Computed values

At the binary-encounter-Bethe (BEB) theory on G0W0 levels//ωB97X-D3(BJ) level, gaseous Al(EtCp)Me (name: (ethylcyclopentadienyl)(methyl)aluminium) (remark: not checked against measurements) shows a Maxwellian EII rate coefficient at kT_e = 2 eV of 1.8e-15 m³/s, a Maxwellian EII rate coefficient at kT_e = 3 eV of 9.1e-15 m³/s, a Maxwellian EII rate coefficient at kT_e = 5 eV of 4.5e-14 m³/s and a Maxwellian EII rate coefficient at kT_e = 10 eV of 2e-13 m³/s.